{"compound": "the aqueous cleavage of the Si-N bond of Si(OH)3-NHSiF3 (a cluster model of silicon nitride) by OH⁻", "system": "3 further explicit waters, etchant at 1 mol/L, associative path", "method": "r2SCAN-D4/SMD//B3LYP-D4", "remark": "this method missed its lab check; the change with temperature is unreliable; a lower path may exist; ωB97M-V's Si-N barriers are far below those from measured etch rates", "log10 of the reaction rate per bond in 1/s from the Eyring equation at 80 °C with 1 M etchant": 0.6}
{"compound": "the gas-phase ion-pair formation e⁻ + SiF3(O2CH) → SiF3⁻ + O2CH⁺ (rearranged) + e⁻", "method": "PBE0-D3(BJ)//ωB97X-D3(BJ)", "remark": "not checked against measurements", "reaction threshold energy from thermochemistry at 0 K [eV]": 10.49}
{"compound": "gas-phase reaction AlH(CH3)I → Al(CH3) + HI", "method": "optB88-vdW//PBE0-D3(BJ)", "remark": "the same calculation in ωB97M-V missed its lab check", "ΔH_rxn at 298 K [kJ mol⁻¹]": 247.9}
{"compound": "Ru2Si", "space_group": "Pnma", "system": "Ru on Si's site paired with one Si vacancy", "method": "RPBE + transition-state theory with r2SCAN vibrations", "remark": "the same calculation in r2SCAN missed its lab check on diffusion in compounds; its lowest form is Ru vacancy plus 2 × Ru on Si's site; a lower path may exist", "log10 of the defect diffusion coefficient along the a axis in cm²/s at 300 °C": -30.2}
{"compound": "Σ77 (645)[11-2] symmetric tilt grain boundary in fcc Rh", "method": "LAK + Landauer transport", "remark": "the same calculation in r2SCAN missed its lab check", "area-normalized resistance [fΩ m²]": 0.315, "mean electron reflection probability [%]": 41.5, "Landauer conductance per unit cross-sectional area [×10¹⁵ S/m²]": 1.318}
{"compound": "an O vacancy in amorphous Ga-Zn oxide (Ga:Zn = 2:1)", "system": "168-atom sample no. 4, Fermi level at the conduction band minimum, against ½O2", "method": "HSE06 (relaxed in HSE06)", "remark": "a learned potential made the glass; not checked against measurements", "E_f at the most stable site (q = +2) [eV]": 3.60, "E_f at the most stable site (q = 0) [eV]": 2.86}
{"compound": "Mo_1 on clean TaC(100)", "method": "RPBE", "remark": "the same calculation in r2SCAN+rVV10 missed its lab check on barriers", "activation energy for adatom hopping along the easiest direction [eV]": 0.242}
{"compound": "reaction Ta(Cp)* + H* → Ta* + CpH* on Si-terminated TaSi2(10-12)", "method": "harmonic transition-state theory on RPBE//rev-vdW-DF2", "remark": "the saddle is only one stage's, and another may be higher; DFT didn't follow the whole path", "200 °C forward rate constant per site at unit coverages, log10(k/s⁻¹)": -30.4, "300 °C forward rate constant per site at unit coverages, log10(k/s⁻¹)": -22.9, "400 °C forward rate constant per site at unit coverages, log10(k/s⁻¹)": -17.7, "base-10 logarithm of the per-site reverse rate constant in s⁻¹ at 300 °C and unit coverages": 1.7}